Computed values

| Compound | System | Theory | Remark | Minimum log10 ratio of the uptake rate on Ru(0001) to that on TiO2 at 150 °C | Upper limit of log10 of the uptake rate on Ru(0001) over that on TiO2 at 150 °C |
|---|---|---|---|---|---|
| clean ruthenium (0001) versus OH-terminated amorphous TiO2 (4.1 OH/nm²) | initial uptake of (2,4-dimethylpentadienyl)(ethylcyclopentadienyl)ruthenium with no inhibitor, precursor at 10 Pa | transition-state theory on r2SCAN+rVV10 (no better than guessing on published processes) | this method missed its lab check on sticking probabilities; first steps on ideal surfaces, not a film's selectivity; one patch of a glass that a learned potential made; the limits are for a further step that takes 1 s or no time; this approach missed its lab check on selectivity; uptake on Ru(0001) may be too high; uptake on TiO2 may be too low | 0.0 | 5.3 |